{"formula": "isolated Ir adatom on Co(0001) under 1.5% biaxial compressive strain", "xc": "transition-state theory on RPBE", "remark": "not checked against measurements", "hop frequency per pathway in the easiest direction at 25 °C [s⁻¹]": 7.6e+09, "hop frequency per pathway in the easiest direction at 100 °C [s⁻¹]": 2.3e+10, "hop frequency per pathway in the easiest direction at 250 °C [s⁻¹]": 8e+10}
{"formula": "wurtzite CoO(0001) with 5.7 bridging OH per nm² (a model of native cobalt oxide)", "case": "reaction Ru(tmm)(CO)3 → Ru(tmm)(CO)2* + CO (Ru(tmm)(CO)3 = tricarbonyl(trimethylenemethane)ruthenium) at a full inhibitor layer of acetic acid (bound by AcOH + OH* → C2H3O2* + H2O; 5.7 per nm²), less one molecule per cell,, 1.40 nm² surface unit cell, gas-phase pressure of 10 Pa", "xc": "transition-state theory on HSE06-D3(BJ)//r2SCAN+rVV10", "remark": "not checked against measurements; with estimated vibrations", "log k (base 10, k in s⁻¹) for the surface reaction from the adsorbed state at 250 °C": -9.1}
{"formula": "(2×1)-reconstructed Ge(100) carrying one Cl on every dimer atom", "case": "etch step H(g) → H (on its neighbour Ge), with the surface's Ge-Ge parted (the first reaction of H• near the Ge-Ge back bond of (*Ge)2GeCl2; once the site has reacted with 1 Cl2), surface area of 1.28 nm² per cell", "xc": "r2SCAN+rVV10", "remark": "this method missed its lab check on barriers; a lower path may exist; another bond may react more easily; includes the strain of a crowded layer; semilocal DFT tends to lower or remove radicals' barriers; the saddle may be that of another motion", "E_a from the adsorbed state [eV]": 0.01, "transition-state energy relative to the separated reactants [eV]": -0.07, "E_b,rev [eV]": 1.02, "maximum energy climb along the reaction path, from any state to a later one [eV]": 0.01}
{"formula": "amorphous In-Ga oxide (In:Ga = 1:1)", "case": "O atom (neighbours Ga at 1.88 Å (which has 5 O), In at 2.15 Å (5 O), In at 2.16 Å (5 O), In at 2.33 Å (7 O)), defect-free, quenched sample 1, 1 eV broadening, energy scale calibrated to ZnO's measured peak", "xc": "r2SCAN with half a core hole", "remark": "not checked against measurements; a learned potential made the glass", "O K-edge absorption cross section at the 1st of 4 peaks [Mb]": 1.03, "O K-edge XAS intensity at the top of peak 2 of 4 (as a cross section) [Mb]": 0.98, "absolute height of the 3rd of 4 oxygen K-edge absorption peaks [Mb]": 0.69, "maximum cross-section of the 4th of 4 peaks in the O K-edge absorption spectrum [Mb]": 0.71}
{"formula": "pristine Mo(110)", "case": "Cl atom (in ClH2Si; bonded to Si) of the adsorbed product of the step SiH2Cl2 → SiH2Cl* + Cl*, surface coverage 0.89 nm⁻²", "xc": "r2SCAN+rVV10", "remark": "the product may have lower forms", "internuclear distance of the chlorine-silicon bond [Å]": 2.06, "height above the topmost non-hydrogen atom of the adsorbate-free surface [Å]": 4.0}
{"formula": "β-Si₃N₄", "case": "H–B defect pair (Hᵢ–B(Si)), C1-symmetric defect with net charge 0", "xc": "RPBE at r2SCAN's lattice", "bond length r(H–N) in the defect centre [Å]": 1.030, "H···N distance from the defect H atom to the nearest acceptor it points toward [Å]": 1.835, "⟨d(B–N)⟩ over 3 N neighbors of the defect B [Å]": 1.505}
{"formula": "antipolar orthorhombic (Pbca) HfO2 with Ti on 6.25% of the cation sites", "case": "clamped to the polar phase's (111) plane at +2% biaxial strain, in its own lowest orientation, one quasi-random Hf30Ti2O64 cell", "xc": "r2SCAN+rVV10", "mean q_B(Ti) [e]": 2.35, "mean q_B(Hf) [e]": 2.73, "mean q_B(O) [e]": -1.35}
{"formula": "wurtzite GaN", "sg": "P63mc", "case": "interstitial N, charge 0, spin 1/2, about Cs symmetry, nucleus: Ga with 4 N at 1.88 to 1.94 Å, 1.88 Å from the atom with the most spin", "xc": "PBEsol on HSE06 geometries", "remark": "the isotropic part lacks core polarization", "A_iso(⁶⁹Ga) [MHz]": -63.8, "⁶⁹Ga anisotropic hyperfine parameter b (A∥ = a + 2b) [MHz]": -1.56}